| Compound | Space group | Method | Color coordinate L* | CIELAB a* (+ red, − green) | b* (CIELAB color) | CIELAB chroma |
|---|---|---|---|---|---|---|
| Mg2ZrPt | Cmcm | r2SCAN | 75 | 3 | 0.00 | 3 |
| Hf2PdSi2 | Immm | r2SCAN | 73 | 3 | 3 | 4 |
| Mg$_{5}$Au$_{4}$Ge | P4/mmm | r2SCAN | 95 | -1 | 3 | 3 |
| CaAgAl$_{3}$ | Cmcm | r2SCAN | 79 | 2 | -2 | 3 |
| Fe$_{3}$Ga | Pm-3n | r2SCAN | 82 | -2 | 6 | 7 |
| HfZr2IrCu2Al3 | Amm2 | r2SCAN | 76 | 2 | 4 | 4 |
| BaCu9Ge4 | I4/mcm | r2SCAN | 84 | -3 | 8 | 9 |
| SrPdGaSn | R3m | r2SCAN | 75 | -2 | 13 | 13 |
| ScVGe | P4/nmm | r2SCAN | 77 | 1 | -2 | 3 |
| perovskite-type TbRh3B | - | r2SCAN | 79 | 3 | -7 | 7 |
| Ag$_{2}$AuAl | C2/m | r2SCAN | 86 | 1 | 2 | 2 |
| Ag$_{4}$Bi$_{3}$InS$_{8}$ | R-3m | r2SCAN | 74 | -3 | -5 | 6 |
| ZrTi$_{4}$Ir$_{5}$ | P4/mmm | r2SCAN | 80 | -1 | 2 | 2 |
| Zn$_{13}$Al$_{16}$ | I-43m | r2SCAN | 96 | 0.00 | 0.00 | 0.00 |
| Ba$_{2}$InGa$_{2}$Sb$_{4}$ | C2/m | r2SCAN+rVV10 | 74 | -2 | -1 | 2 |
| Pt2AuSi4 | R-3m | r2SCAN | 78 | -1 | 6 | 6 |
| Zr4GaC3 | P63/mmc | r2SCAN | 74 | -1 | 4 | 4 |
| Ti$_{4}$RhZn | P4/mmm | r2SCAN | 82 | -2 | 7 | 8 |
| Ta6NbGa | Pm-3 | r2SCAN | 82 | -1 | 4 | 4 |
| Mg$_{5}$MoRh$_{6}$ | Immm | r2SCAN | 82 | -1 | -1 | 2 |
| La2RhIr3Si4 | P-4m2 | r2SCAN | 75 | 0.00 | 8 | 8 |
| Sc$_{2}$GaS$_{4}$ | Fd-3m | r2SCAN | 47 | 0.00 | -14 | 14 |
| Ca$_{4}$PdAu | C2/c | r2SCAN | 86 | -4 | 11 | 12 |
| Ni$_{2}$IrAu | P4/mmm | r2SCAN | 87 | 2 | 5 | 5 |
| InGaSn | I4mm | r2SCAN | 95 | 1 | -1 | 1 |
| Sc$_{2}$Ag$_{3}$Zn$_{4}$ | P-3m1 | r2SCAN | 78 | -1 | 10 | 10 |
| La$_{4}$SiAsTe$_{2}$ | P2/m | r2SCAN+rVV10 | 61 | -3 | -5 | 6 |
| Co$_{3}$IrSe$_{8}$ | C2/m | r2SCAN+rVV10 | 74 | 0.00 | 1 | 1 |
| CaPd$_{4}$As$_{3}$ | P4/mmm | r2SCAN | 72 | -4 | 6 | 7 |
| Sc$_{2}$NiPd | P4/mmm | r2SCAN | 69 | 1 | 8 | 8 |
| Nb$_{2}$Ru$_{2}$Zn | Cmcm | r2SCAN | 81 | 0.00 | -3 | 3 |
| Nb$_{2}$Ni$_{2}$Pd | P4/mbm | r2SCAN | 79 | -3 | -5 | 5 |